DFT results

* hexagonal Mg4PoSe3 in P-6m2, #187: r2SCAN+rVV10 density 5.05 g/cm³, energy above competing phases 70 meV/atom, cohesive energy 3.44 eV/atom
* K3ScF6 in Ia-3: r2SCAN+rVV10 density 2.52 g/cm³, cohesive energy 4.78 eV/atom
* tetragonal Sr4SiSe2 in I-42d, #122: r²SCAN density 4.11 g/cm³, energy above competing phases 80 meV/atom, cohesive energy 3.89 eV/atom
* Ba3SnSi3Se in Cc: r2SCAN+rVV10 density 4.57 g/cm³, energy above competing phases 18 meV/atom, cohesive energy 4.39 eV/atom
* tetragonal In13Cd2Pt8LiCs in P4/nmm, #129: r2SCAN+rVV10 density 10.42 g/cm³, energy above competing phases 23 meV/atom, cohesive energy 4.06 eV/atom, states at Fermi level 0.32 per eV per atom
* Ba3Bi4O12 in Im-3m: r²SCAN density 7.61 g/cm³, energy above competing phases 22 meV/atom, cohesive energy 4.31 eV/atom, states at Fermi level 0.08 per eV per atom
* Nd11As12Se11 in C2/m: r2SCAN+rVV10 density 6.80 g/cm³, energy above competing phases 18 meV/atom, states at Fermi level 0.06 per eV per atom
* monoclinic MoSc2O6 in P2/c, #13: r²SCAN density 4.81 g/cm³, energy above competing phases 27 meV/atom, cohesive energy 6.50 eV/atom